monoclinic HfO$_{2}$, S–Nb complex (S$_\text{O}$–Nb$_\text{Hf}$), charge state +1, at the O site coordinated by 3 Hf at 2.04–2.14 Å | r²SCAN (remark: such values missed their lab check) | initial-state O 1s core-level shift (CLS, binding-energy scale) from the perfect lattice for one atom in the shell 2.2 Å from the defect center, ranked 3rd of the shell's 3 site classes by decreasing value: 0.19 eV | initial-state O 1s core-level shift (ΔBE) from pristine bulk for one atom in the shell 2.2 Å from the defect center, ranked 2nd of the shell's 3 site classes by decreasing value: 0.43 eV | initial-state O 1s core-level binding-energy shift relative to the perfect crystal (single atom 2.2 Å from the defect center, highest value among 3 inequivalent sites at that distance): 0.95 eV | defect-induced change in the 1s binding energy of one oxygen atom 2.3 Å from the center of the defect (initial-state model, relative to the perfect crystal): 0.35 eV | defect-induced change in the 1s binding energy of one oxygen atom 2.9 Å from the center of the defect (initial-state model, relative to the perfect crystal): 0.76 eV | defect-induced change in the 1s binding energy of one oxygen atom 3.1 Å from the center of the defect (initial-state model, relative to the perfect crystal): 0.72 eV
β-Ga$_{2}$O$_{3}$, Li–Be complex (Li$_\text{i}$–Be$_\text{Ga}$), charge state 0, at the Ga site coordinated by 4 O at 1.84–1.87 Å | r²SCAN (remark: such values missed their lab check) | defect-induced change in the 1s binding energy of one oxygen atom 1.3 Å from the center of the defect (initial-state model, relative to the perfect crystal): -0.13 eV | defect-induced change in the 1s binding energy of one oxygen atom 2.1 Å from the center of the defect (initial-state model, relative to the perfect crystal): -1.02 eV | initial-state O 1s core-level binding-energy shift relative to the perfect crystal, averaged over 2 atoms 2.2 Å from the defect center: -0.42 eV | initial-state O 1s core-level binding-energy shift relative to the perfect crystal, averaged over 2 atoms 2.8 Å from the defect center: 0.11 eV | defect-induced change in the 1s binding energy of one oxygen atom 3.5 Å from the center of the defect (initial-state model, relative to the perfect crystal): -0.05 eV | defect-induced change in the 1s binding energy of one oxygen atom 3.8 Å from the center of the defect (initial-state model, relative to the perfect crystal): -0.04 eV
alpha-Al$_{2}$O$_{3}$, Zr–Mg complex (Zr$_\text{Al}$–Mg$_\text{Al}$), charge state 0 | r²SCAN (remark: such values missed their lab check) | defect-induced change in the 1s binding energy of one oxygen atom 3.0 Å from the center of the defect (initial-state model, relative to the perfect crystal): -0.58 eV | defect-induced change in the 1s binding energy of one oxygen atom 3.1 Å from the center of the defect (initial-state model, relative to the perfect crystal): 0.11 eV | defect-induced change in the 1s binding energy of one oxygen atom 3.2 Å from the center of the defect (initial-state model, relative to the perfect crystal): -0.63 eV | defect-induced change in the 1s binding energy of one oxygen atom 3.3 Å from the center of the defect (initial-state model, relative to the perfect crystal): 0.49 eV
HfZrO$_{4}$ (space group Pc), Sr–Sc complex (Sr$_\text{Hf}$–Sc$_\text{Hf}$), polar o-phase, (001) planes stacked Hf/Zr/Hf/Zr, q = -1 | r²SCAN (remark: such values missed their lab check) | oxygen 1s initial-state core-level shift (CLS) in binding energy with respect to the pristine crystal, for the one atom with the lower value among 2 inequivalent types 4.2 Å from the center of the defect: -0.62 eV | initial-state chemical shift of the oxygen 1s binding energy, referenced to the perfect lattice, for the atom with the higher value of 2 distinct kinds lying 4.2 Å from the centre of the defect: -0.49 eV